Mg incorporated on the Sc sublattice in In4O9Sc2 (P-3c1) was studied in r2SCAN with HSE06 band edges (remark: further charges may be stable), where its zero-phonon line energy E_ZPL for capture of an electron by the defect with charge 0 equals 3.12 eV, its relaxation energy E_rel (electron capture, initial charge 0) equals 1.06 eV, its average phonon energy ⟨ħω⟩ for electron trapping at a defect of charge 0 equals 49 meV, its HR factor S, lower limit (e⁻ capture, charge state 0) equals 21.3, its classical CC-diagram barrier to nonradiative electron trapping by a defect of charge 0 equals 1.01 eV and its peak emission energy Eem for electron capture at charge 0 (if radiative) equals 2.06 eV.